Computed values

TiCu2MgS4 (space group I-4) by HSE06 (remark: doubtful) => hole eff. mass (directional harmonic avg.) 1.239 m0
Cs3NbO8 (space group I-42m), on the lattice of Rb3NbO8 by GGA-PBEsol (remark: doubtful) => hole eff. mass (directional harmonic avg.) 3.103 m0